{"formula": "Na₃AgO₂", "sg": "No. 72", "xc": "r²SCAN shifted to the HSE06 gap", "static index of refraction (electronic only)": 1.92, "high-frequency relative permittivity": 3.70, "index of refraction n for 589 nm light": 2.01, "Δn(λ → ∞)": 0.032, "Δn at 589 nm": 0.045, "direct optical absorption onset E_onset at 1 μm⁻¹ [eV]": 3.20}
{"formula": "Na₃Fe₂PdO₆", "sg": "No. 12", "xc": "r²SCAN+U shifted to the HSE06 gap", "static index of refraction (electronic only)": 2.15, "high-frequency relative permittivity": 4.64, "index of refraction n for 589 nm light": 2.28, "Δn(λ → ∞)": 0.309, "Δn at 589 nm": 0.387, "direct optical absorption onset E_onset at 1 μm⁻¹ [eV]": 2.74}
{"formula": "SrSiP₂", "sg": "No. 15", "xc": "r²SCAN shifted to the HSE06 gap", "static index of refraction (electronic only)": 2.82, "high-frequency relative permittivity": 7.93, "index of refraction n for 589 nm light": 3.12, "Δn(λ → ∞)": 0.020, "Δn at 589 nm": 0.041, "direct optical absorption onset E_onset at 1 μm⁻¹ [eV]": 2.26}
{"formula": "elemental silicon", "sg": "No. 8", "xc": "r²SCAN shifted to the HSE06 gap", "static index of refraction (electronic only)": 3.32, "high-frequency relative permittivity": 11.0, "index of refraction n for 589 nm light": 3.82, "Δn(λ → ∞)": 0.074, "Δn at 589 nm": 0.136, "direct optical absorption onset E_onset at 1 μm⁻¹ [eV]": 2.46, "lab value": "Si (Fd-3m): refractive index 3.4 (rounded); Si (diamond, Fd-3m): electronic permittivity 11.7 (300 K)"}
{"formula": "Ca₃Rh₂H₁₂", "sg": "No. 164", "xc": "r²SCAN shifted to the HSE06 gap", "static index of refraction (electronic only)": 2.13, "high-frequency relative permittivity": 4.54, "index of refraction n for 589 nm light": 2.21, "Δn(λ → ∞)": 0.028, "Δn at 589 nm": 0.036, "constringence": 19}
{"formula": "C₄H₈AgNO₄S₂", "sg": "No. 14", "xc": "r²SCAN+rVV10 shifted to the HSE06 gap", "static index of refraction (electronic only)": 1.81, "high-frequency relative permittivity": 3.27, "index of refraction n for 589 nm light": 1.84, "Δn(λ → ∞)": 0.072, "Δn at 589 nm": 0.078, "constringence": 35}
{"formula": "Gd₃ONSe₂", "sg": "No. 12", "xc": "r²SCAN shifted to the HSE06 gap", "static index of refraction (electronic only)": 2.47, "high-frequency relative permittivity": 6.09, "index of refraction n for 589 nm light": 2.62, "Δn(λ → ∞)": 0.055, "Δn at 589 nm": 0.074, "constringence": 12}
{"formula": "GdHIBr", "sg": "No. 186", "xc": "r²SCAN+rVV10 shifted to the HSE06 gap", "static index of refraction (electronic only)": 2.14, "high-frequency relative permittivity": 4.59, "index of refraction n for 589 nm light": 2.21, "Δn(λ → ∞)": 0.045, "Δn at 589 nm": 0.055, "constringence": 25}
{"formula": "Na₃Tl₃SnO₈", "sg": "No. 166", "xc": "r²SCAN shifted to the HSE06 gap", "static index of refraction (electronic only)": 2.03, "high-frequency relative permittivity": 4.14, "index of refraction n for 589 nm light": 2.13, "Δn(λ → ∞)": 0.148, "Δn at 589 nm": 0.168, "direct optical absorption onset E_onset at 1 μm⁻¹ [eV]": 2.88}
{"formula": "Sr₂SiSe₂S₂", "sg": "No. 11", "xc": "r²SCAN+rVV10 shifted to the HSE06 gap", "static index of refraction (electronic only)": 2.23, "high-frequency relative permittivity": 4.96, "index of refraction n for 589 nm light": 2.32, "Δn(λ → ∞)": 0.013, "Δn at 589 nm": 0.022, "constringence": 19}
{"formula": "C20H24CuN18O8", "sg": "P-1", "xc": "r²SCAN+rVV10 shifted to the HSE06 gap", "static index of refraction (electronic only)": 1.67, "high-frequency relative permittivity": 2.77, "index of refraction n for 589 nm light": 1.69, "Δn(λ → ∞)": 0.128, "Δn at 589 nm": 0.136, "constringence": 45}
{"formula": "K4CaZn3F12", "sg": "Im-3m", "xc": "r²SCAN shifted to the HSE06 gap", "static index of refraction (electronic only)": 1.45, "high-frequency relative permittivity": 2.11, "index of refraction n for 589 nm light": 1.46, "constringence": 99, "direct optical absorption onset E_onset at 1 μm⁻¹ [eV]": 8.57, "computed onset–gap separation (E_onset − E_gap) [eV]": 1.72}
{"formula": "α-strontium carbodiimide", "xc": "r²SCAN shifted to the HSE06 gap", "static index of refraction (electronic only)": 1.79, "high-frequency relative permittivity": 3.22, "index of refraction n for 589 nm light": 1.83, "Δn(λ → ∞)": 0.389, "Δn at 589 nm": 0.423, "constringence": 34}
{"formula": "Li2ScGaCl6", "sg": "R3", "xc": "r²SCAN shifted to the HSE06 gap", "static index of refraction (electronic only)": 1.87, "high-frequency relative permittivity": 3.50, "index of refraction n for 589 nm light": 1.93, "Δn(λ → ∞)": 0.008, "Δn at 589 nm": 0.005, "constringence": 20}
{"formula": "FrLiMnSe₂", "sg": "No. 119", "xc": "r²SCAN+rVV10 shifted to the HSE06 gap", "static index of refraction (electronic only)": 2.17, "high-frequency relative permittivity": 4.71, "index of refraction n for 589 nm light": 2.28, "Δn(λ → ∞)": 0.089, "Δn at 589 nm": 0.121, "constringence": 14}
{"formula": "Cs₄ReO₅", "sg": "No. 79", "xc": "r²SCAN+rVV10 shifted to the HSE06 gap", "static index of refraction (electronic only)": 1.93, "high-frequency relative permittivity": 3.71, "index of refraction n for 589 nm light": 2.33, "Δn(λ → ∞)": 0.121, "Δn at 589 nm": 0.542, "direct optical absorption onset E_onset at 1 μm⁻¹ [eV]": 2.02}
{"formula": "Tl₂Sc₂SnSe₆", "sg": "No. 12", "xc": "r²SCAN+rVV10 shifted to the HSE06 gap", "static index of refraction (electronic only)": 2.97, "high-frequency relative permittivity": 8.82, "index of refraction n for 589 nm light": 3.10, "Δn(λ → ∞)": 0.089, "Δn at 589 nm": 0.473, "direct optical absorption onset E_onset at 1 μm⁻¹ [eV]": 1.37}
{"formula": "Ra₃Fe₂AmO₉", "sg": "No. 164", "xc": "r²SCAN+U shifted to the HSE06 gap", "static index of refraction (electronic only)": 2.41, "high-frequency relative permittivity": 5.79, "index of refraction n for 589 nm light": 2.42, "Δn(λ → ∞)": 0.001, "Δn at 589 nm": 0.511, "direct optical absorption onset E_onset at 1 μm⁻¹ [eV]": 1.89}
{"formula": "Ag2Cr2GeS6", "sg": "C2/m", "xc": "r²SCAN shifted to the HSE06 gap", "static index of refraction (electronic only)": 2.73, "high-frequency relative permittivity": 7.46, "index of refraction n for 589 nm light": 3.05, "Δn(λ → ∞)": 0.121, "Δn at 589 nm": 0.304, "direct optical absorption onset E_onset at 1 μm⁻¹ [eV]": 2.31}
{"formula": "LuCuOS", "sg": "No. 129", "xc": "r²SCAN shifted to the HSE06 gap", "static index of refraction (electronic only)": 2.52, "high-frequency relative permittivity": 6.34, "index of refraction n for 589 nm light": 2.66, "Δn(λ → ∞)": 0.095, "Δn at 589 nm": 0.139, "direct optical absorption onset E_onset at 1 μm⁻¹ [eV]": 2.57}
{"formula": "SrTbCuS3", "sg": "Cmcm", "xc": "r²SCAN shifted to the HSE06 gap", "static index of refraction (electronic only)": 2.42, "high-frequency relative permittivity": 5.85, "index of refraction n for 589 nm light": 2.56, "Δn(λ → ∞)": 0.085, "Δn at 589 nm": 0.095, "direct optical absorption onset E_onset at 1 μm⁻¹ [eV]": 2.87}
{"formula": "Ba3AsN", "sg": "Pnma", "xc": "r²SCAN+rVV10 shifted to the HSE06 gap", "static index of refraction (electronic only)": 2.71, "high-frequency relative permittivity": 7.33, "index of refraction n for 589 nm light": 3.16, "Δn(λ → ∞)": 0.051, "Δn at 589 nm": 0.118, "direct optical absorption onset E_onset at 1 μm⁻¹ [eV]": 1.74}
{"formula": "MoSi2-type OsAl₂", "xc": "r²SCAN shifted to the HSE06 gap", "static index of refraction (electronic only)": 3.70, "high-frequency relative permittivity": 13.7, "index of refraction n for 589 nm light": 4.26, "Δn(λ → ∞)": 0.129, "Δn at 589 nm": 0.179, "direct optical absorption onset E_onset at 1 μm⁻¹ [eV]": 2.11}
{"formula": "Pr5Ta2O12", "sg": "C2/m", "xc": "r²SCAN shifted to the HSE06 gap", "static index of refraction (electronic only)": 2.17, "high-frequency relative permittivity": 4.71, "index of refraction n for 589 nm light": 1.89, "Δn(λ → ∞)": 0.324, "Δn at 589 nm": 0.458, "direct optical absorption onset E_onset at 1 μm⁻¹ [eV]": 1.69}
{"formula": "GdYCu₂O₄", "sg": "No. 164", "xc": "r²SCAN shifted to the HSE06 gap", "static index of refraction (electronic only)": 2.08, "high-frequency relative permittivity": 4.31, "index of refraction n for 589 nm light": 2.16, "Δn(λ → ∞)": 0.137, "Δn at 589 nm": 0.177, "constringence": 16}
{"formula": "Rb3GeCl7", "sg": "P4/mbm", "xc": "r²SCAN+rVV10 shifted to the HSE06 gap", "static index of refraction (electronic only)": 1.71, "high-frequency relative permittivity": 2.93, "index of refraction n for 589 nm light": 1.74, "Δn(λ → ∞)": 0.003, "Δn at 589 nm": 0.003, "constringence": 31}
{"formula": "C₆H₂CdN₂O₄", "sg": "No. 14", "xc": "r²SCAN+rVV10 shifted to the HSE06 gap", "static index of refraction (electronic only)": 1.82, "high-frequency relative permittivity": 3.31, "index of refraction n for 589 nm light": 1.87, "Δn(λ → ∞)": 0.239, "Δn at 589 nm": 0.255, "constringence": 22}
{"formula": "C₁₂H₈FeN₂", "sg": "No. 11", "xc": "r²SCAN+rVV10 shifted to the HSE06 gap", "static index of refraction (electronic only)": 1.83, "high-frequency relative permittivity": 3.35, "index of refraction n for 589 nm light": 1.87, "Δn(λ → ∞)": 0.113, "Δn at 589 nm": 0.138, "constringence": 30}
{"formula": "RbBiCoCl6", "sg": "C2", "xc": "r²SCAN+U+rVV10 shifted to the HSE06 gap", "static index of refraction (electronic only)": 1.81, "high-frequency relative permittivity": 3.28, "index of refraction n for 589 nm light": 1.86, "Δn(λ → ∞)": 0.054, "Δn at 589 nm": 0.062, "constringence": 25}
{"formula": "LiInUCl6", "sg": "P-31c", "xc": "r²SCAN+U shifted to the HSE06 gap", "static index of refraction (electronic only)": 1.80, "high-frequency relative permittivity": 3.24, "index of refraction n for 589 nm light": 1.85, "Δn(λ → ∞)": 0.008, "Δn at 589 nm": 0.011, "constringence": 17}
{"formula": "Na2MgScF7", "sg": "Imma", "xc": "r²SCAN shifted to the HSE06 gap", "static index of refraction (electronic only)": 1.39, "high-frequency relative permittivity": 1.94, "index of refraction n for 589 nm light": 1.40, "Δn(λ → ∞)": 0.013, "Δn at 589 nm": 0.013, "constringence": 90}
{"formula": "PbGa₂S₄", "sg": "No. 70", "xc": "r²SCAN shifted to the HSE06 gap", "static index of refraction (electronic only)": 2.55, "high-frequency relative permittivity": 6.51, "index of refraction n for 589 nm light": 2.72, "Δn(λ → ∞)": 0.072, "Δn at 589 nm": 0.086, "constringence": 12}